First-principles data

Crystal & Functional & Remark & lg(k∞/s⁻¹) at T = 200 °C & lg(k∞/s⁻¹) at T = 300 °C & lg(k∞/s⁻¹) at T = 400 °C \\
\hline
gas-phase reaction In(NEtMe)3 → In(NHMe)(NEtMe)2 + C2H4 & transition-state theory on r2SCAN-D4//PBE0-D3(BJ) & not checked against measurements & -13.1 & -8.5 & -5.3 \\
gas-phase reaction In(OiPr)3 → InH(OiPr)2 + Me2CO & transition-state theory on r2SCAN-D4//PBE0-D3(BJ) & not checked against measurements & 1.9 & 4.1 & 5.7 \\
the gas-phase reaction Lu(OiPr)3 → Lu(OH)(OiPr)2 + propene & transition-state theory on PBE0-D3(BJ) & not checked against measurements & -17.4 & -12.2 & -8.4 \\
gas-phase reaction ZnH(iBu) → ZnH2 + Me2C=CH2 & transition-state theory on CCSD(T)//PBE0-D3(BJ) & not checked against measurements & -5.8 & -2.4 & 0.0 \\
gas-phase reaction Si(NMe2)(OMe)3 → SiH(OMe)3 + MeN=CH2 & transition-state theory on CCSD(T)//PBE0-D3(BJ) & not checked against measurements; a structure keeps a stray imaginary mode & -24.5 & -18.0 & -13.4 \\
gas-phase reaction Sn(NEt2)2 → Sn(NHEt)(NEt2) + C2H4 & transition-state theory on ωB97M(2)//PBE0-D3(BJ) & not checked against measurements & -15.3 & -10.3 & -6.7 \\
the gas-phase reaction NiHI → Ni + HI & transition-state theory on ωB97M(2)//PBE0-D3(BJ) & not checked against measurements; the saddle lies below the separated products; spin-orbit coupling is treated only roughly; a ground state's spin is unsure & -8.0 & -4.0 & -1.3 \\
gas-phase reaction Zn(OEt)2 → ZnH(OEt) + MeCHO & transition-state theory on CCSD(T)//PBE0-D3(BJ) & not checked against measurements & -3.1 & -0.2 & 1.8 \\
gas-phase reaction TaH(NMe2)4 → Ta(NMe2)3 + HNMe2 & transition-state theory on CCSD(T)//PBE0-D3(BJ) & not checked against measurements; the saddle lies below the separated products & -9.1 & -5.2 & -2.5 \\
the gas-phase reaction Zr(NHMe)(NMe2)3 → ZrH(NMe2)3 + HN=CH2 & transition-state theory on ωB97M-V//PBE0-D3(BJ) & not checked against measurements; the saddle lies below the separated products & -6.7 & -3.3 & -0.9 \\
the gas-phase reaction SeH(OiPr) → Se + iPrOH & transition-state theory on ωB97M(2)//PBE0-D3(BJ) & not checked against measurements; the products need a change of spin & -5.1 & -1.9 & 0.4 \\
gas-phase reaction SeHI → Se + HI & transition-state theory on ωB97M-V//PBE0-D3(BJ) & not checked against measurements; the products need a change of spin & -11.0 & -6.7 & -3.7 \\
gas-phase reaction Mg(OEt)2 → Mg(OH)(OEt) + C2H4 & transition-state theory on PBE0-D3(BJ) & not checked against measurements & -14.5 & -9.6 & -6.1 \\
gas-phase reaction Y(nPr)3 → YH(nPr)2 + propene & transition-state theory on ωB97M-V//PBE0-D3(BJ) & not checked against measurements; the saddle lies below the separated products & 5.9 & 7.2 & 8.2 \\
gas-phase reaction La(tBu)3 → LaH(tBu)2 + Me2C=CH2 & transition-state theory on PBE0-D3(BJ) & not checked against measurements; the saddle lies below the separated products & 6.5 & 7.6 & 8.5 \\
the gas-phase reaction MoHF3 → MoF2 + HF & transition-state theory on PBE0-D3(BJ) & not checked against measurements; the products need a change of spin & -16.2 & -10.9 & -7.2 \\